First-principles data

crystal	system	method	remark	result
amorphous Ge₃₉Sb₁₂Se₂₇S₂₂ (at.%)	-	r²SCAN+rVV10	a learned potential made the glass	dielectric constant (electronic part) 11.1; static dielectric constant ε_0 23.5
amorphous Al2O3	interstitial Cl, mean over sites	HSE06	this method failed its lab check; a learned potential made the glass	U_eff = E(q+1) + E(q−1) − 2E(q) at q = 0 -0.65 eV
amorphous (SiO₂)₀.₇₄₃(ZrO₂)₀.₂₀₉(B₂O₃)₀.₀₄₇	-	r²SCAN+rVV10	a learned potential made the glass	average Z*(B) 2.21 e; average Z*(O) -1.75 e; average Z*(Si) 3.32 e; average Z*(Zr) 4.40 e
amorphous Ge₇Sb₂₂Te₇₁ (at.%)	-	r²SCAN+rVV10	a learned potential made the glass	mass density (ρ) 5.763 g/cc; elastic modulus (E) 20.706 GPa; average coordination number 2.567; average bond length 2.846 Å; formation energy 0.041 eV/atom
amorphous Si87Sc13 oxynitride with 23% N	-	a learned potential	-	mass density (ρ) 2.620 g/cc; total atomic number density 75.410 atoms/nm³; average cation coordination number 4.171
amorphous Hf65Ti35 oxide	-	r²SCAN+rVV10	a learned potential made the glass	mass density (ρ) 7.75 g/cc
amorphous (Al₂O₃)₀.₂₈₈(HfO₂)₀.₄₈₅(Sc₂O₃)₀.₁₂₁(Ta₂O₅)₀.₁₀₆	-	r²SCAN+rVV10	a learned potential made the glass	minimum thermal conductivity κ_min at room temperature from the Cahill model 1.0 W/mK; Cahill-Pohl minimum thermal conductivity at high temperature 1.2 W/mK; longitudinal sound velocity 5.24 km s⁻¹; transverse sound speed c_T 2.78 km s⁻¹
amorphous SnO₂–In₂O₃–Ga₂O₃ (59.2 mol% SnO₂, 21.8 mol% In₂O₃, 19 mol% Ga₂O₃)	-	r²SCAN+rVV10	a learned potential made the glass	minimum thermal conductivity κ_min at room temperature from the Cahill model 0.97 W/mK; Cahill-Pohl minimum thermal conductivity at high temperature 1.1 W/mK; longitudinal sound velocity 5.24 km s⁻¹; transverse sound speed c_T 2.71 km s⁻¹
amorphous Zr₆₆.₇Fe₃₃.₃ (at.%)	-	r2SCAN	a learned potential made the glass	mass density (ρ) 6.86 g/cc
amorphous Ge36S50Se14	-	r²SCAN+rVV10	a learned potential made the glass	dielectric constant (electronic part) 5.35; static dielectric constant ε_0 8.04
amorphous HfTiO4	-	r²SCAN+rVV10	a learned potential made the glass	mass density (ρ) 6.89 g/cc
amorphous Ge₂₈Si₃₀Te₅Se₃₇ (at.%)	-	r²SCAN with HSE06's shift	a learned potential made the glass; this method failed a lab check: Tauc gap, between like materials	theoretical E_Tauc 1.167 eV
amorphous Ge₁₂Sb₂₂Se₁₃S₅₃ (at.%)	-	r2SCAN	a learned potential made the glass	static dielectric constant ε_0 14.112
amorphous Al38Nb30Mg18Hf14 oxide	-	r²SCAN+rVV10	a learned potential made the glass; this method failed its lab check; its conductivities tend to be low	Allen–Feldman κ at 100 K 0.416 W/mK; Allen–Feldman κ at 150 K 0.603 W/mK; Allen–Feldman κ at 200 K 0.742 W/mK; Allen–Feldman κ at 250 K 0.845 W/mK; Allen–Feldman κ at 400 K 1.02 W/mK; Allen–Feldman κ at 500 K 1.07 W/mK
amorphous Al₅₀N₅₀	Au atom occupying an Al site, avg. over sites	HSE06	this method failed its lab check in oxides; a learned potential made the glass	U_eff = E(q+1) + E(q−1) − 2E(q) at q = -1 0.41 eV
amorphous Si₆₅N₃₅ (density 2.564 g/cm³)	-	r²SCAN+rVV10	a learned potential made the glass; this method failed its lab check; its conductivities tend to be low	Allen–Feldman κ at 600 K 1.04 W/mK